Within HISS, Cu replacing Ir (Cu_Ir) in tetragonal MnIrPt2 (P4/mmm, No. 123) (1/8 substitution) is found to have a density of states within about 0.4 eV of the Fermi level of 0.468 states/eV per atom, a spin polarisation near the Fermi level of 0.86 %, a net spin moment of the cell of 1.258 μB and a largest spin moment on one atom of 4.429 μB.
A neutral H interstitial (H_i) in monoclinic Ca3Mg2Ga4 (C2/m, No. 12) (periodic cell with 27 atoms) was studied in DFT (PBEsol), where its density of states within about 0.4 eV of the Fermi level equals 0.447 states/eV per atom.
A neutral C interstitial in Y3IrAl3SnGe (P3) (27-atom cell) was studied in DFT (r2SCAN), where its density of states within about 0.4 eV of the Fermi level equals 0.317 states/eV per atom.
Within r2SCAN+D3(BJ)-ATM, NbSn2Se2S4 (C2/m) is found to have a density of states within about 0.4 eV of the Fermi level of 0.288 states/eV per atom and an energy of mixing from NbSn2S6 and NbSn2Se6 in the C2/m structure of 10.14 meV/atom.
tetragonal ErCoGa5 (P4/mmm, No. 123) was studied in hybrid DFT (HSE06), where its density of states within about 0.4 eV of the Fermi level equals 0.510 states/eV per atom, its spin polarisation near the Fermi level equals -56.70 % and its largest spin moment on one atom equals 2.531 μB.
monoclinic Fe2Au4Pd3 (C2/m, No. 12) was studied in hybrid DFT (HSE06), where its density of states within about 0.4 eV of the Fermi level equals 0.300 states/eV per atom, its spin polarisation near the Fermi level equals -15.83 % and its largest spin moment on one atom equals 3.654 μB.
CrRh8 (I4/mmm) was studied in hybrid DFT (HSE06), where its density of states within about 0.4 eV of the Fermi level equals 0.747 states/eV per atom.
Eu substituting for Sr in Sr2MgRhO6 (R-3) (1 in 6) was studied in DFT (r2SCAN) (remark: not the ground state), where its density of states within about 0.4 eV of the Fermi level equals 0.293 states/eV per atom, its spin polarisation near the Fermi level equals -41.21 %, its net spin moment of the cell equals 14.42 μB and its largest spin moment on one atom equals 6.207 μB.
TiV2 (Fd-3m) was studied in optB88-vdW, where its density of states within about 0.4 eV of the Fermi level equals 2.211 states/eV per atom.
W replacing Ta (W_Ta) in γ′-TaCo3 (12.5% W-doped) was studied in MGGAC, where its density of states within about 0.4 eV of the Fermi level equals 0.693 states/eV per atom.
Within DFT (PBEsol), a neutral As monovacancy (V_As) in trigonal PtAs (P-3m1, No. 164) (periodic cell with 36 atoms) is found to have a density of states within about 0.4 eV of the Fermi level of 0.415 states/eV per atom.
Tl replacing Al (Tl_Al) (next to 5 Al) in tetragonal BaRhAl6 (P4/mmm, No. 123) (1/24 substitution) was studied in hybrid DFT (HSE06), where its density of states within about 0.4 eV of the Fermi level equals 0.304 states/eV per atom.